First-principles data

Crystal, Space group, System, Theory, Remark, Result
Pd₃Mo, "Pmmn, #59", -, hybrid DFT (HSE06), -, formation enthalpy -0.1 eV/atom
GaZn₃AlSe₆, "R3m, #160", -, r²SCAN+D3(BJ), -, mass density 5.159 g/cc; average distance from each atom to its closest neighbor 2.429 Å; length of lattice vector a 3.885 Å; unit-cell edge length c 56.63 Å; average of the 6 shortest interatomic distances from the Al site 2.603 Å
Zn₃Be₂S₄Se, "I4̄m2, #119", -, PBE0, -, calculated energy band gap 4.6 eV
InLiS₂, "R3̄m, #166", -, DFT (PBEsol), -, formation enthalpy -0.9 eV/atom
La₂CaGeO, "P4/mmm, #123", -, optB88-vdW, doubtful: it includes the strain energy of another functional's geometry, formation enthalpy -1.5 eV/atom
TiZr₂HfN₄, "Pmm2, #25", -, rev-vdW-DF2, doubtful: it includes the strain energy of another functional's geometry, formation enthalpy -1.9 eV/atom
In₂B₃N₂Sb₃, "Imm2, #44", -, DFT (r2SCAN), doubtful, DOS near EF (about ±0.2 eV) 0.268 states/eV per atom
SnB₂ZrS₃O₃, "P1, #1", -, DFT (PBEsol), -, "speed of sound (shear waves, polycrystal) 2.118 km/s; Debye temperature ΘD from the average sound velocity 270.5 K"
AgBaSb, "P6₃/mmc, #194", -, PET-OMAD-S (machine-learned potential), -, formation enthalpy -0.8 eV/atom
K2Mg2PSb, P4mm, -, DFT (PBEsol), -, lowest optical-branch frequency at the BZ center (negative for an imaginary mode) 86.17 1/cm
Pd2Ga2Al, P-3m1, -, DFT (r2SCAN), -, ρ(300 K) 9 micro-ohm cm
BiCaKI₆, "P312, #149", (0001) in-plane biaxial strain of +1.6%, DFT (PBEsol), -, "lowest optical-branch frequency at the BZ center (negative for an imaginary mode) 13.84 1/cm; relative permittivity εr (electronic contribution, averaged over directions) 4.239; directionally averaged long-wavelength refractive index 2.059; Δn (ne − no) -0.122"
AlIn₄N₂Sb₃, "R3m, #160", -, DFT (r2SCAN), -, formation enthalpy 0.1 eV/atom
CdNa₂Te₂, "P3m1, #156", -, PET-OMAD-S (machine-learned potential), -, Hill-averaged shear modulus GH 10.66 GPa; E_VRH 27.70 GPa; C11 43.27 GPa; C12 21.72 GPa; C13 13.25 GPa; C33 30.18 GPa
Cd₅MgS₄Se₂, "Cm, #8", -, WC, -, calculated energy band gap 1.3 eV
SrCu5, F-43m, -, hybrid DFT (HSE06), without LO-TO splitting, highest phonon wavenumber at q = 0 (without LO–TO splitting) 230 1/cm
ordered In₀.₆Al₀.₄P, "I4̄m2, #119", (001) in-plane biaxial strain of +2%, GFN1-xTB (tight binding), -, strain energy Es 4.537 meV atom⁻¹; mean in-plane stress σ∥ (positive = tensile) 1.483 GPa
Sn₃Sb₂Se₆, "P3̄1m, #162", -, DFT (PBEsol), -, "C33 87.07 GPa; C44 27.56 GPa; VRH Poisson's ratio 0.309; aggregate compressional wave velocity VP 3.396 km/s; speed of sound (shear waves, polycrystal) 1.785 km/s; Debye temperature ΘD from the average sound velocity 196.0 K"
Cu₃SbTe₄, "I4̄2m, #121", -, DFT (r2SCAN), -, calculated energy band gap 0.0 eV
AuAgY₂Sr₂Se₂Te₄, "Amm2, #38", -, DFT (PBEsol), -, "aggregate compressional wave velocity VP 3.507 km/s; speed of sound (shear waves, polycrystal) 1.958 km/s; Debye temperature ΘD from the average sound velocity 215.1 K"
VW₂Nb₂Ta, "Cmmm, #65", -, DFT (PBEsol), -, "aggregate compressional wave velocity VP 4.851 km/s; speed of sound (shear waves, polycrystal) 2.237 km/s; Debye temperature ΘD from the average sound velocity 297.1 K"
Ag4Cl3Br, I-42m, +0.75% uniaxial strain along [001], hybrid DFT (HSE06), -, calculated direct band gap 2.633 eV
ordered Sr₀.₇₅Ca₀.₂₅Br₂, "I4/mmm, #139", -, DFT (r2SCAN), -, formation enthalpy -2.5 eV/atom
ZrHfGe₂O₈, "Cm, #8", -, HSE03, -, V/N 12 Å³/atom